First-principles data

With DFT (LDA), we obtain for LiCa2RuO6 [P21/c, #14] an average DOS within approximately ±0.4 eV of the Fermi level of 0.501 states/eV per atom, a spin polarisation in the vicinity of the Fermi level of 19.32 % and a maximum spin magnetic moment on a single atom of 0.386 Bohr magnetons. With hybrid DFT (HSE06), we obtain for titanium-site vanadium (site 2 of 2) in Ti3SnC [C2/m, #12] (1 in 18) an average DOS within approximately ±0.4 eV of the Fermi level of 0.539 states/eV per atom. With hybrid DFT (HSE06), we obtain for a neutral indium monovacancy in VNi6In [P4/mmm, #123] (32-atom cell) an average DOS within approximately ±0.4 eV of the Fermi level of 0.538 states/eV per atom. With optPBE-vdW, we obtain for strontium-site lanthanum in SrYNi2Ge4 [C2, #5] (1 in 4) an average DOS within approximately ±0.4 eV of the Fermi level of 0.432 states/eV per atom. With r²SCAN+rVV10, we obtain for Hf substituting for Ca in CaCuO2 [P4/mmm] (1 in 8) an average DOS within approximately ±0.4 eV of the Fermi level of 0.158 states/eV per atom. With DFT-PBEsol, we obtain for neutral antisite hafnium on the scandium sublattice in Sc2HfB6 [P6/mmm, #191] (27-atom cell) an average DOS within approximately ±0.4 eV of the Fermi level of 0.225 states/eV per atom. Calculations on a neutral hydrogen interstitial in ScOsGe [P-62m, #189] (27-atom cell) with r²SCAN+SOC yield an average DOS within approximately ±0.4 eV of the Fermi level of 0.278 states/eV per atom. With DFT (r2SCAN), we obtain for CaMoO3 [Pnma, #62] an average DOS within approximately ±0.4 eV of the Fermi level of 0.502 states/eV per atom. With DFT (r2SCAN), we obtain for cobalt-site silicon in B2 CoFe (1 in 16) an average DOS within approximately ±0.4 eV of the Fermi level of 0.499 states/eV per atom, a spin polarisation in the vicinity of the Fermi level of -47.55 %, a M_tot per cell of 74.7 Bohr magnetons and a maximum spin magnetic moment on a single atom of 3.080 Bohr magnetons. Calculations on rhodium-site iridium in RhPt5In2 [Pbam, #55] (1 in 4) with DFT-PBEsol yield an average DOS within approximately ±0.4 eV of the Fermi level of 0.768 states/eV per atom. Calculations on ScIrO4 [P21/c, #14] with DFT (r2SCAN) yield an average DOS within approximately ±0.4 eV of the Fermi level of 0.565 states/eV per atom. With mBEEF, we obtain for W8Ge2GaSi13 [Cm, #8] (middle pair) an average DOS within approximately ±0.4 eV of the Fermi level of 0.195 states/eV per atom. With r²SCAN+D3(BJ), we obtain for a neutral selenium monovacancy in MoCu3Se4 [P-43m, #215] (32-atom cell) (remark: doubtful: the average over energy may be far from the value at the Fermi level itself, and can even change the other way) an average DOS within approximately ±0.4 eV of the Fermi level of 0.555 states/eV per atom. Calculations on a neutral magnesium self-interstitial in SrMg4La [F-43m, #216] (24-atom cell) with hybrid DFT (HSE06) yield an average DOS within approximately ±0.4 eV of the Fermi level of 0.621 states/eV per atom. With HSEsol, we obtain for a neutral tellurium monovacancy in Ti4BTe2 [I4/m, #87] (28-atom cell) an average DOS within approximately ±0.4 eV of the Fermi level of 0.542 states/eV per atom. Calculations on La6TiNbBi10 [P-31m, #162] with DFT-PBEsol yield an average DOS within approximately ±0.4 eV of the Fermi level of 0.574 states/eV per atom and a ΔE_mix vs. P63/mcm La3TiBi5 and P63/mcm La3NbBi5 of -0.329 meV/atom. With AM05, we obtain for neutral antisite indium on the magnesium sublattice (site 3 of 5) in Mg14InBi [P4/mmm, #123] (32-atom cell) an average DOS within approximately ±0.4 eV of the Fermi level of 0.419 states/eV per atom. With DFT (r2SCAN), we obtain for a neutral yttrium monovacancy (12-fold site) in Y6Ga2Al [P-62m, #189] (27-atom cell) an average DOS within approximately ±0.4 eV of the Fermi level of 1.128 states/eV per atom. Calculations on Hf3CN2 [P4/mmm, #123] with r²SCAN+SOC yield an average DOS within approximately ±0.4 eV of the Fermi level of 0.240 states/eV per atom. With LDA (VWN), we obtain for NbZn2Ga [P4/mmm, #123] an average DOS within approximately ±0.4 eV of the Fermi level of 0.236 states/eV per atom. Calculations on CaW2B6 [Immm, #71] with rev-vdW-DF2 yield an average DOS within approximately ±0.4 eV of the Fermi level of 0.277 states/eV per atom. Calculations on Cr23C6 [Fm-3m] with optB88-vdW yield an average DOS within approximately ±0.4 eV of the Fermi level of 0.871 states/eV per atom. With PBEsol+D3(BJ)-ATM, we obtain for a neutral platinum monovacancy (site 1 of 2) in NpPt3 [P63/mmc, #194] (32-atom cell) an average DOS within approximately ±0.4 eV of the Fermi level of 1.994 states/eV per atom, a spin polarisation in the vicinity of the Fermi level of 91.52 %, a M_tot per cell of 25.08 Bohr magnetons and a maximum spin magnetic moment on a single atom of 3.003 Bohr magnetons. With r²SCAN+SOC, we obtain for a neutral tungsten monovacancy in WMo5Al2 [P-4m2, #115] (32-atom cell) an average DOS within approximately ±0.4 eV of the Fermi level of 0.518 states/eV per atom. With HSE12s, we obtain for oxygen-site fluorine (5-fold site) in orthorhombic LaTiO3 (4.17% F) (remark: doubtful: the cells may differ in a second way, such as a distortion that only some of them made, so their differences needn't come from the stated change) an average DOS within approximately ±0.4 eV of the Fermi level of 0.215 states/eV per atom. Calculations on Hf2TaC2N [P3m1, #156] with HSE12s yield an average DOS within approximately ±0.4 eV of the Fermi level of 0.228 states/eV per atom. Calculations on a sheet of Nb3ReSe8 with DFT (r2SCAN) yield an average DOS within approximately ±0.4 eV of the Fermi level of 0.288 states/eV per atom and a maximum spin magnetic moment on a single atom of 0.398 Bohr magnetons. With DFT (r2SCAN), we obtain for strontium-site cadmium in α-Sr2VO4 (1 in 10) an average DOS within approximately ±0.4 eV of the Fermi level of 0.254 states/eV per atom, a spin polarisation in the vicinity of the Fermi level of 93.44 %, a M_tot per cell of 4.99 Bohr magnetons and a maximum spin magnetic moment on a single atom of 1.032 Bohr magnetons. Calculations on RhCo6Ni2Al3 [Fmmm] with DFT (r2SCAN) yield an average DOS within approximately ±0.4 eV of the Fermi level of 0.765 states/eV per atom, a spin polarisation in the vicinity of the Fermi level of -56.31 % and a maximum spin magnetic moment on a single atom of 1.908 Bohr magnetons. With DFT (r2SCAN), we obtain for Hf4GaAsN2 [P-6m2, #187] an average DOS within approximately ±0.4 eV of the Fermi level of 0.285 states/eV per atom. With HISS, we obtain for neutral antisite molybdenum on the tellurium sublattice (3-fold site) in MoSn3S4Te4 [Cm, #8] (24-atom cell) an average DOS within approximately ±0.4 eV of the Fermi level of 0.245 states/eV per atom. Calculations on a neutral Bi vacancy in Ba4BiSe2 [I41/amd] (28-atom cell) with AM05 (remark: doubtful: the average over energy may be far from the value at the Fermi level itself, and can even change the other way) yield an average DOS within approximately ±0.4 eV of the Fermi level of 0.675 states/eV per atom.